Simulation summary

crystal & system & method & remark & initial-state energy relative to the isolated neutral dangling bond and gas-phase NH$_3$ [eV] \\
\hline
near-interface Si dangling-bond defect backed by one Si and two O in SiO$_2$ on Si(111) & 1.4 Å into the amorphous SiO2 from interface 1, total charge 0, reaction: Si• + NH3 → Si-NH2 + H & LC-ωPBE & one path at one site in one model; the released atom ends up bonded, not free; an end point may not be fully relaxed; not checked against measurements & 0.24 \\